Crystal, Space group, System, Functional, Remark, Lowest plasmon energy for the electric field along the most conductive direction or averaged over directions [eV]
BiTe2, P4/nmm, -, "r²SCAN+rVV10, for the best-conducting or the mean polarisation", -, 6.14
CaInN, P4/nmm, "wavelength: 633, thickness: 10", "r²SCAN+rVV10, for the best-conducting or the mean polarisation", -, 11.26
TaNbW, I4mm, -, "r²SCAN, for the best-conducting or the mean polarisation", -, 14.53
BaIn2P, P4/nmm, "wavelength: 633, thickness: 10", "r²SCAN, for the best-conducting or the mean polarisation", above a zero of ε1 at 2.69 eV that is too damped to count, 10.72
Li5Pd2Ga, P-4m2, "wavelength: 633, thickness: 10", "PBEsol, for the best-conducting or the mean polarisation", -, 6.62
RbRh2P2, I4/mmm, -, "r²SCAN+rVV10, for the best-conducting or the mean polarisation", -, 13.95
SrCu3Si, P4/nmm, -, "r²SCAN, for the best-conducting or the mean polarisation", above a zero of ε1 at 4.11 eV that is too damped to count, 12.14
NbPdSi, Pnma, -, "r²SCAN, for the best-conducting or the mean polarisation", above a zero of ε1 at 0.77 eV that is too damped to count, 20.52
Lu2IrPd, Fm-3m, "wavelength: 633, thickness: 10", "PBEsol, for the best-conducting or the mean polarisation", above a zero of ε1 at 2.65 eV that is too damped to count, 11.30
rhodium monotelluride, P63/mmc, -, "r²SCAN, for the best-conducting or the mean polarisation", -, 6.98
PdPtZn6, P4/mmm, -, "r²SCAN, for the best-conducting or the mean polarisation", -, 14.88
Zr3Te2, I4/mmm, -, "r²SCAN+rVV10, for the best-conducting or the mean polarisation", above a zero of ε1 at 0.73 eV that is too damped to count, 17.49
Zr3P2Te, R-3m, "wavelength: 633, thickness: 10", "PBEsol, for the best-conducting or the mean polarisation", above a zero of ε1 at 2.31 eV that is too damped to count, 18.27
CaAgCd, Pnma, "wavelength: 350, thickness: 10", "PBEsol, for the best-conducting or the mean polarisation", -, 8.00
NaAl6Ge, Cmcm, "wavelength: 633, thickness: 10", "r²SCAN+rVV10, for the best-conducting or the mean polarisation", -, 15.27
BaAu2, P6/mmm, -, "r²SCAN, for the best-conducting or the mean polarisation", -, 7.18